Calculated properties

compound  symmetry  case  theory  remark  result
InSiTe3  P-31m  Bi substituting for Si, 1 in 6  r2SCAN+D3(BJ)  -  substitutional energy 1.28 eV
monoclinic CdGa2GeO6  C2/c  (001) face, 7.9 Å film  r²SCAN  -  surface energy 1.30 J m⁻²
Hf2CoAu  P21/m  (010) surface, 4.2 Å film  HSE06  doubtful: it includes the strain energy of another functional's geometry  surface energy 1.89 J m⁻²
tetragonal SrNiSi  P4/nmm  neutral Ni_i center, 24-atom cell  HSE06  -  density of electronic states g(E) within roughly 0.4 eV on either side of the Fermi level 0.474 states/eV per atom
monoclinic Ca2HgBr6  C2/m  neutral V_Br center (next to 2 Ca and 1 Hg), 27-atom cell  r2SCAN+D3(BJ)  -  mean outward NN displacement Δr around the defect 0.036 Å; maximum displacement of a host atom from its unrelaxed position 0.390 Å
cubic Ti2MoAu  Fm-3m  (110) face, 4.5 Å film  r2SCAN+SOC  doubtful: it includes the strain energy of another functional's geometry  surface energy 2.03 J m⁻²
triclinic Ag2HgSnS2Se2  P1  -  PET-OMAD-S (machine-learned potential)  -  ΔHf -0.22 eV/atom
Sc4SeS3  Cmmm  Br substituting for S (site 1 of 2), 1 in 12  HSE06  -  substitutional energy 3.17 eV
MgCu2SiSe4  Pmn21  Pt substituting for Si, 1 in 4  r²SCAN  -  substitutional energy 2.16 eV
hexagonal Ti2Al  P6_3/mmc  (10-10) face, 15.6 Å film  r²SCAN  -  density of electronic states g(E) within roughly 0.2 eV on either side of the Fermi level 1.285 states/eV per atom
tetragonal SrY4Rh5  P4/mmm  -  EV93  doubtful  density of electronic states g(E) within roughly 0.2 eV on either side of the Fermi level 0.495 states/eV per atom
hexagonal Mg7Ga4  P-6m2  neutral V_Ga center (10-fold site), 33-atom cell, Mg-rich  PET-OMat-S (machine-learned potential)  -  formation enthalpy 0.36 eV
L12 AuCu3  Pm-3m  In substituting for Au, 1 in 8  optB86b-vdW  doubtful: it includes the strain energy of another functional's geometry  substitutional energy 0.45 eV
tetragonal K2UO4  I4/mmm  (001) face, 19.8 Å film  HSE06  -  surface energy 0.19 J m⁻²
monoclinic RbNaCdO2  C2/c  (001) face, 9.6 Å film  r2SCAN+D3(BJ)-ATM  -  E_vac − E_VBM 3.66 eV
orthorhombic CoC4N2H4Cl2  Cmmm  2D form, 1 layer  EV93  -  magnetic moment 0.23 μB/atom